Computed values

Q: What does HSE06 (partly with r2SCAN force constants) + T-matrix and Boltzmann transport give for the boron interstitial (B_i) in diamond cubic Si (space group Fd-3m, No. 227) (N_defect = 1e20 cm^-3, charge state -1, free-carrier scattering omitted) (remark: the same calculation in r2SCAN missed its lab check on dopants that give free carriers; rough, as its electronic state depends on the k-points)?
A: The lattice thermal conductivity at 200 K is 115 W/(m K), the lattice thermal conductivity at 400 K is 62.9 W/(m K) and the lattice thermal conductivity at 600 K is 44.9 W/(m K).

Task: estimate the r2SCAN + transition-state theory with a kT/h prefactor result for a Si dangling bond backed by two O and one Si near the SiO2/Si(110) interface (1.4 Å into the amorphous SiO2 from interface 1, total charge -1, reaction: Si-H → bare Si + H in a nearby bond) (remark: one path at one site in one model; the bonds that change differ from those named; more than one step, with one saddle converged; a carrier stays in the bands, so the reacting atoms have another charge; the same calculation in HSE06 missed its lab check).
Answer: log10 of the zero-point-corrected forward rate per second (at 125 °C) -22.9, log10 of the zero-point-corrected forward rate per second (at 400 °C) -8.1, log10 of the zero-point-corrected reverse rate per second (at 125 °C) 9.4 and log10 of the zero-point-corrected reverse rate per second (at 400 °C) 11.1

Q: What does r2SCAN molecular dynamics give for the recoil ejection of Si(CH3)3 from the surface of α-cristobalite SiO2(101) with 2.4 OSiMe3 and 2.4 OH per nm² (9.128 eV center-of-mass recoil of Si(CH3)3 along the outward normal, with its Si atom 2.25 Å below the highest atom and 1 Si-O bond to the substrate, cell area 1.63 nm², T = 0 K, one trajectory)?
A: The magnetic moment within the Si(CH3)3's atomic spheres (at 11.8 fs) is 0.00 μB, the magnetic moment within the Si(CH3)3's atomic spheres (at 23.8 fs) is 0.00 μB, the magnetic moment within the Si(CH3)3's atomic spheres (at 37.3 fs) is 0.00 μB, the magnetic moment within the Si(CH3)3's atomic spheres (at 55.3 fs) is 0.00 μB, the magnetic moment within the Si(CH3)3's atomic spheres (at 74.8 fs) is 0.00 μB and the magnetic moment within the Si(CH3)3's atomic spheres (at 98.8 fs) is 0.06 μB.

Task: estimate the binary-encounter-Bethe (BEB) theory on G0W0 levels//ωB97X-D3(BJ) result for gaseous CuO2 (name: copper dioxide) (remark: not checked against measurements; a ground state's spin is unsure).
Answer: total electron-impact ionization cross section at 12 eV 0.0502 Å², total electron-impact ionization cross section at 15 eV 0.513 Å², total electron-impact ionization cross section at 20 eV 1.70 Å², total electron-impact ionization cross section at 30 eV 3.43 Å², total electron-impact ionization cross section at 50 eV 5.27 Å² and total electron-impact ionization cross section at 70 eV 6.01 Å²

Task: estimate the r2SCAN molecular dynamics result for the recoil ejection of Hf from the surface of monoclinic HfO2(-111), starting from the bare surface, with 2 Cl put in place of O at 3.1 per nm² (kick along the outward normal to the Hf atom, which has 4 Hf-O and 2 Hf-Cl bonds to the surface and lies 2.33 Å below the highest atom, 1.31 nm² cell at 0 K, one trajectory after a recoil of 21.91 eV, the departing fragment being the kicked atoms with any ligands that hung on them, less any that have broken away) (remark: may be off, as the trajectory didn't conserve energy well).
Answer: greatest force pulling the departing fragment back 8.22 eV/Å and rise of the departing fragment at the greatest force 0.77 Å

Task: estimate the rev-vdW-DF2 result for an ordered monolayer of the carboxylic acid C19H38O2 (R-COOH → RCOO* + ½ H2, R = octadecyl) on bare Ru(0001) surface (packing density 3.97 molecules/nm², 1 per supercell).
Answer: number of gauche bonds in the tails 0 per cell, mean number of bonds to the surface 2 per molecule and mean bond length from the molecule's O to the surface's Ru 2.10 Å

Q: What does r2SCAN+rVV10//rev-vdW-DF2 give for the reaction O2* → 2 O* on Ir(211) precovered with 1.6 hfac per nm² (1.82 nm² cell, hfac: hexafluoroacetylacetonate) (remark: the same calculation in rev-vdW-DF2 missed its lab check on clean surfaces' barriers; any barrier to entering the layer is left out)?
A: The energy of the transition state relative to the gas-phase reactant is -2.74 eV.

Task: estimate the r2SCAN-D4//ωB97X-D3(BJ) result for the gas-phase oxidative addition Rh(C2H4)2(acac) + GeH4 → RhH(C2H4)2(GeH3)(acac) (acac: acetylacetonate) (remark: the same calculation in ωB97M-V missed its lab check on activation energies).
Answer: activation enthalpy at 298 K (from separated reactants, singlet path) 24.5 kJ/mol

Q: What does HSE06 ΔSCF on r2SCAN+rVV10 geometries give for a surface O atom (bonded to 3 Zr, and to Zn of the adsorbate; 0.6 Å below the adsorbate-free surface's top heavy atom) beside intact adsorbed ZnEt2 on clean m-ZrO2(-111) (coverage = 0.75/nm2) (remark: its lab check passed, but had no case like this)?
A: The core-level O 1s binding energy (from the vacuum level of the adsorbate-free surface, calibrated to one measured line) is 534.88 eV and the core-level O 1s binding-energy shift (relative to the substrate's own line) is -0.30 eV.

Q: What does PBEsol ΔSCF on HSE06 geometries give for a Ga atom (bonded to 4 O at 1.81 to 1.97 Å; 2.7 Å from the defect's centre; 3.0 Å into the amorphous InGaZnO4 from the interface) at an O vacancy with added Cl (charge +1; 2.5 Å into the amorphous InGaZnO4 from the interface) in a stack of amorphous InGaZnO4 with an amorphous SiO2 overlayer (remark: atoms' shifts narrowly missed their lab check; one small model of the interface; includes a wider rearrangement of the stack)?
A: The core-level Ga 2p binding-energy shift (relative to the mean line inside the amorphous InGaZnO4 without the defect) is 0.27 eV, the initial-state part of the Ga 2p shift (relative to the mean line inside the amorphous InGaZnO4 without the defect) is 0.30 eV and the final-state (screening) part of the Ga 2p shift (relative to the mean line inside the amorphous InGaZnO4 without the defect) is -0.03 eV.

Task: estimate the HSE06 ΔSCF on r2SCAN geometries result for the magnesium–vacancy complex (Mg_Sc–V_O) in C-type Sc2O3 (charge -1, on the Sc site with 6 O at 2.12 Å, atom: O with 3 Sc at 2.05 to 2.13 Å and 1 Mg at 2.13 Å, 2.1 Å from the defect) (remark: such values missed their lab check).
Answer: core-level O 1s binding-energy shift (relative to the perfect crystal) -0.59 eV

Task: estimate the r2SCAN meta-GGA result for the gallium–nitrogen complex (Ga_Ge–N_Ge) in α-Ge (at the measured lattice, charge 0, C3v symmetry, local vibrational mode: the 2nd highest of 2).
Answer: share of the mode's kinetic energy (on the defect's N) 0.91, share of the mode's kinetic energy (on a Ge 2.10 Å from the defect's N, the highest in share of 3 such) 0.02, share of the mode's kinetic energy (on a Ge 2.10 Å from the defect's N, the 2nd highest in share of 3 such) 0.02, share of the mode's kinetic energy (on a Ge 2.10 Å from the defect's N, the 3rd highest in share of 3 such) 0.02 and angle of the motion from a ⟨111⟩ direction (for the defect's N) 1 degrees